Simulation summary

Sn4Ge4S3Se5 (Pm), Sb substituting for Se (site 4 of 5), 1 in 10 / rVV10 (remark: doubtful) / cell spin magnetic moment: 0.317 μB / largest atomic spin magnetic moment: 0.053 μB
ordered W0.25Mo0.75S0.5Se1.5 (Pm), vanadium replacing Mo (site 2 of 3), 1 in 6 / rVV10 (remark: doubtful: the moment doesn't fit the electron count, so bands are partly filled on this k-mesh) / cell spin magnetic moment: 0.656 μB / largest atomic spin magnetic moment: 0.285 μB
CdIn2GeO6 (R3), neutral Cd vacancy defect, 40-atom cell / r2SCAN / cell spin magnetic moment: 2 μB / largest atomic spin magnetic moment: 0.319 μB
β-KSiH3 (Pnma), Ga substituting for Si, 1 in 8 / MS0 / cell spin magnetic moment: 1 μB / largest atomic spin magnetic moment: 0.267 μB